Simulation summary

the beta-N4Si3(0001) surface (5.8 Å thick layer) was studied in DFT-PBE, where its ionization potential equals 6.18 eV.
The (110) surface of antifluorite Na2Se (space group Fm-3m) (14.5 Å film) was studied in DFT-PBE, where its ionization potential equals 4.61 eV.
Within PBE+D3(BJ), a sheet of LaOI (space group P4/nmm) (1 layer) is found to have an ionization potential of 6.53 eV.
Within DFT-HSE06, Sn substituting for In (site 2 of 3) in a sheet of AlIn3Se4 (1 in 9) (remark: doubtful) is found to have an ionization potential of 5.01 eV.
Within PBEsol+D3, an ultrathin sheet of monoclinic BiSb3Te6 (space group Pm) (1 layer thick) is found to have an ionization potential of 5.09 eV.
the alpha-quartz BeF2(0001) surface (space group P3_121) (8.7 Å thick layer) was studied in r2SCAN+rVV10, where its ionization potential equals 10.16 eV.
The (010) surface of Ta2O5 (space group Cmmm) (13.0 Å film) was studied in DFT-PBEsol, where its ionization potential equals 5.64 eV.
Within PBE+D3(BJ), the (11-20) surface of CdHgZnTe3 (space group P3m1) (9.0 Å film) is found to have an ionization potential of 5.07 eV.